Computed values

Calculations on La2 Ni2 Se1 (R-3m) with r2SCAN meta-GGA (remark: the magnetic order is undecided) yield a net moment of 0.07 μB/atom. Calculations on S1 Sn1 (R3) with r²SCAN+rVV10 yield a net moment of 0.00 μB/atom. With r2SCAN meta-GGA, we obtain for Al2Te3 (Cmc21) a net moment of 0.00 μB/atom. With r2SCAN meta-GGA, we obtain for Li31GdPO8Cl15 (P4mm) (remark: the magnetic order is undecided) a net moment of 0.12 μB/atom. With r²SCAN+D4, we obtain for Bi4 Ge1 Se7 (P-3m1) a net moment of 0.00 μB/atom. Calculations on P2 Se3 (P21/c) with HSE06+D3 yield a net moment of 0.00 μB/atom. Calculations on B16 Hg2 V9 (P-3m1) with r2SCAN meta-GGA yield a net moment of 0.00 μB/atom. With r2SCAN meta-GGA, we obtain for Pd9Ti12Se8S16 (R-3m) a net moment of 0.00 μB/atom.